alpha-Nb₂C in Pnma, orthorhombic, (100) surface, d_slab = 5.4 Å
functional: GGA-PBEsol
average nearest-neighbor distance: 2.106 Å
film thickness (nucleus to nucleus): 4.007 Å
shortest interatomic distance d_min: 2.080 Å

MgZr₂O₅ in Cmcm, orthorhombic, (001) surface, d_slab = 10.4 Å
functional: GGA-PBEsol
average nearest-neighbor distance: 1.968 Å
film thickness (nucleus to nucleus): 9.324 Å
shortest interatomic distance d_min: 1.836 Å

VWC in Pmn21, (100) surface, 7.4 Å film
functional: GGA-PBE
average nearest-neighbor distance: 2.012 Å
film thickness (nucleus to nucleus): 6.112 Å
shortest interatomic distance d_min: 1.931 Å

MgSnN2 in R3m, (11-20) surface, 5.1 Å film
functional: GGA-PBEsol
average nearest-neighbor distance: 1.999 Å
film thickness (nucleus to nucleus): 3.535 Å
shortest interatomic distance d_min: 1.946 Å

ordered Zr₀.₅Ti₀.₅O₂ in C2/m, monoclinic, (001) surface, d_slab = 14.4 Å
functional: GGA-PBEsol
average nearest-neighbor distance: 1.925 Å
film thickness (nucleus to nucleus): 14.50 Å
shortest interatomic distance d_min: 1.816 Å

MgSb2 in P21/m, (010) surface, 4.0 Å film
functional: GGA-PBEsol
average nearest-neighbor distance: 2.785 Å
film thickness (nucleus to nucleus): 1.951 Å
shortest interatomic distance d_min: 2.755 Å

ordered InP₀.₅Sb₀.₅ in R3m, rhombohedral, (11-20) surface, d_slab = 4.4 Å
functional: GGA-PBEsol
average nearest-neighbor distance: 2.566 Å
film thickness (nucleus to nucleus): 3.159 Å
shortest interatomic distance d_min: 2.489 Å

C40 CrSi₂, (0001) surface, d_slab = 4.2 Å
functional: GGA-PBE
remark: doubtful
average nearest-neighbor distance: 2.418 Å
film thickness (nucleus to nucleus): 2.244 Å
shortest interatomic distance d_min: 2.418 Å

LiSbSe₂ in Cm, monoclinic, (010) surface, d_slab = 5.6 Å
functional: LDA
average nearest-neighbor distance: 2.576 Å
film thickness (nucleus to nucleus): 2.993 Å
shortest interatomic distance d_min: 2.550 Å

Co in Fm-3m, cubic, (111) surface, d_slab = 10.0 Å
functional: GGA-PBEsol
average nearest-neighbor distance: 2.416 Å
film thickness (nucleus to nucleus): 7.945 Å
shortest interatomic distance d_min: 2.408 Å

WC-type MoC, (11-20) surface, d_slab = 5.8 Å
functional: GGA-PBE
average nearest-neighbor distance: 2.092 Å
film thickness (nucleus to nucleus): 4.157 Å
shortest interatomic distance d_min: 2.029 Å

pyrite-type SnO₂, (001) surface, d_slab = 10.3 Å
functional: GGA-PBE
average nearest-neighbor distance: 2.059 Å
film thickness (nucleus to nucleus): 9.554 Å
shortest interatomic distance d_min: 1.995 Å